Calculated properties

[r²SCAN] Zr4AgAuC2 (Amm2): resistivity times mean free path along worst axis = 24.6 ×10⁻¹⁶ Ω m²
[r²SCAN] CoPd2Ag (R-3m): resistivity times mean free path along worst axis = 13.9 ×10⁻¹⁶ Ω m², spin polarisation of current = 29 %
[r²SCAN] LaNiRu2Ga4 (R-3m): resistivity times mean free path along worst axis = 31.7 ×10⁻¹⁶ Ω m²
[r²SCAN] CaCu5-type SrCu5: resistivity times mean free path along worst axis = 14.6 ×10⁻¹⁶ Ω m²
[r²SCAN] Ga8Ge (Fmmm): resistivity times mean free path along worst axis = 8.48 ×10⁻¹⁶ Ω m²
[r²SCAN] Y2TaRu5B2 (P4/mbm): resistivity times mean free path along worst axis = 21.7 ×10⁻¹⁶ Ω m²
[r²SCAN] ScMgAg (P-62m): resistivity times mean free path along worst axis = 19.7 ×10⁻¹⁶ Ω m²
[r²SCAN] Y5Ni2In4 (Pbam): resistivity times mean free path along worst axis = 55.0 ×10⁻¹⁶ Ω m²
[r²SCAN] SrCu2AlSi (Imm2): resistivity times mean free path along worst axis = 15.2 ×10⁻¹⁶ Ω m²
[r²SCAN] Ta2NbGa (P4/mmm): resistivity times mean free path along worst axis = 18.6 ×10⁻¹⁶ Ω m²
[r²SCAN] Sc4Rh (I4/m): resistivity times mean free path along worst axis = 35.0 ×10⁻¹⁶ Ω m²
[r²SCAN] CaFe2Al9 (P6/mmm): resistivity times mean free path along worst axis = 63.3 ×10⁻¹⁶ Ω m²